Simulation summary

## an α-In2Se3-type monolayer of GaInS3 (S-Ga-S-In-S from the bottom), relaxed from a polar start, fourfold metal below and sixfold above
r²SCAN+rVV10 results
remark: not checked against measurements
thickness between its outer atomic planes: 6.09 Å
height of the middle anion above the metals' mean: 0.262 Å
out-of-plane 2D polarization (positive upward): -15.44 pC/m
electrostatic potential step (vacuum above minus below): -1.744 V